Task: estimate the PW6B95-D3(BJ)//ωB97X-D3(BJ) result for TaF₅ + SiH(CH₃)₃ → TaHF₄ + SiF(CH₃)₃ (gas-phase ligand exchange) (remark: not checked against measurements).
Answer: ΔH‡(298 K) relative to separated reactants on the singlet surface 41.3 kJ/mol

Q: What does PBE0-D3(BJ) give for the gas-phase reaction ZnH(NEt2) → ZnH2 + EtN=CHMe (remark: not checked against measurements)?
A: The ΔH‡ (298 K), one step is 163.5 kJ/mol and the ΔS‡ (298 K, 1 bar), one step is 6 J/(mol K).

Task: estimate the PW6B95-D3(BJ)//ωB97X-D3(BJ) result for the gas-phase protolysis PtCl2(CO)2 + HCOOH → Pt(HCOO)Cl(CO)2 + HCl (remark: the same calculation in ωB97M-V missed its lab check on activation energies).
Answer: ΔH‡(298 K) relative to separated reactants on the singlet surface 42.7 kJ/mol

Q: What does r2SCAN-D4//ωB97X-D3(BJ) give for the gas-phase reaction Hf(CH3)2Cp2 + cyclo[NHSiH2NHSiH2] → Hf(NHSiH2NHSiH2CH3)(CH3)Cp2 (second reactant: a molecular model of a silazane ring of two Si; surface modeled: silicon nitride) (remark: not checked against measurements; a structure keeps a stray imaginary mode)?
A: The ΔH‡(298 K) relative to separated reactants on the singlet surface is 52.8 kJ/mol.